DFT results

SnCu₄ in P4/nbm, No. 125
functional: hybrid DFT (HSE06)
calculated band gap: 0.0 eV

Al₄Ga₄TeSe₇ in P3m1, No. 156, neutral Ga vacancy (VGa) (site 1 of 4), periodic cell with 48 atoms
functional: HSE06+D3(BJ)
calculated widest gap near the Fermi level: 0.878 eV
calculated gap between filled and empty levels: 0.000 eV

Mg2MnCl6, neutral Mn-on-Mg antisite in a sheet, 27-atom cell
functional: DFT (r2SCAN)
electron affinity: 3.8 eV

Mn5Ir in P-62m
functional: HSE03
density of states within about 0.4 eV of the Fermi level: 0.934 states/eV per atom

Al₄GaN₂As₃(112̄0) surface in R3m, No. 160, 5.5 Å thick
functional: DFT (r2SCAN)
remark: doubtful: the cells may differ in a second way, such as a distortion that only some of them made, so their differences needn't come from the stated change
electron affinity: 4.4 eV

Sr2ZnPAs in Cmc21
functional: optB88-vdW
calculated band gap: 0.5 eV

NaSrLaBr6 in P3, neutral Br vacancy (next to 8 Br, 2 La, 1 Na and 1 Sr), 27-atom cell
functional: r2SCAN+D3(BJ)
net spin moment of the cell: 1 μB
largest spin moment on one atom: 0.233 μB

LaMnTiGe2 in I-4m2
functional: DFT (r2SCAN)
remark: doubtful: it includes the strain energy of another functional's geometry
energy of formation: -0.7 eV per atom

In₆Au₂AgNi₃Pd₃ in R3, No. 146
functional: HISS
density of states within about 0.4 eV of the Fermi level: 0.338 states/eV per atom
energy of mixing from PdNiAuIn2 and PdNiAgIn2 in the P3m1 structure: 1.192 meV/atom

PdRh2S4 in I41/amd, neutral S-on-Rh antisite, 28-atom cell
functional: DFT (r2SCAN)
density of states within about 0.4 eV of the Fermi level: 0.485 states/eV per atom

Ca3MgTi4O12 in Pm
functional: MACE-MPA-0 (machine-learned potential)
shear modulus (Hill average): 74.89 GPa
Young's modulus (Hill average): 190.0 GPa
highest zone-centre vibration of the computed cell: 796.2 cm⁻¹
Poisson's ratio (Hill average): 0.269
longitudinal speed of sound in a polycrystal: 7.813 km/s
transverse speed of sound in a polycrystal: 4.393 km/s

Ir₂Ba₄O₉ in P3̄m1, No. 164, Se substituting for O (SeO) (6-fold site), 1/18 substitution
functional: DFT (r2SCAN)
remark: doubtful
mean distance from the doped site to its 2 nearest neighbours: 2.474 Å
change in volume per atom: 1.541 %

Ni2SiO4 in Fd-3m, Cu substituting for Ni, 1 in 8
functional: DFT (PBEsol)
substitution energy: 0.6 eV

stannite HgCu₂SiTe₄, In substituting for Si (InSi), 1/5 substitution
functional: r2SCAN+SOC
remark: doubtful
substitution energy: -0.9 eV

SnNi₂As in Pmmn, No. 59, Cd substituting for Sn (CdSn), 1/8 substitution
functional: DFT (PBEsol)
density of states within about 0.4 eV of the Fermi level: 0.523 states/eV per atom

TaSrNO₂ in P4mm, No. 99, S substituting for N (SN), 1/6 substitution
functional: DFT (r2SCAN)
lattice constant a: 3.972 Å
lattice constant c: 4.461 Å
mean distance from the doped site to its nearest neighbour: 2.453 Å
change in volume per atom: 4.355 %

V8N in P42/mnm, (100) surface, 8.6 Å film
functional: DFT (r2SCAN)
density of states within about 0.2 eV of the Fermi level: 1.016 states/eV per atom

PdAu3In in Cmcm
functional: DFT (r2SCAN)
energy of formation: -0.3 eV per atom

Ti2Ni9Sb in P4/mmm, Pb substituting for Sb, 1 in 4
functional: DFT (r2SCAN)
density of states within about 0.4 eV of the Fermi level: 0.454 states/eV per atom

CuRh₅Y₆(010) surface in Cmmm, No. 65, 14.3 Å thick
functional: DFT (PBEsol)
work function: 3.5 eV

SnNiMg₁₄ in Amm2, No. 38
functional: rVV10
density of states within about 0.4 eV of the Fermi level: 0.413 states/eV per atom

Pd₂Sc₂Ge in C2/c, No. 15, Cu substituting for Pd (CuPd), 1/12 substitution
functional: r2SCAN+SOC
remark: doubtful: it includes the strain energy of another functional's geometry
substitution energy: 1.0 eV

VHfTaC3 in I4mm, (110) surface, 8.8 Å film
functional: DFT (r2SCAN)
work function: 3.5 eV

Sc₆SiSe₅(010) surface in C2/m, No. 12, 17.2 Å thick
functional: SevenNet-l3i5 (machine-learned potential)
surface energy: 0.7 J/m²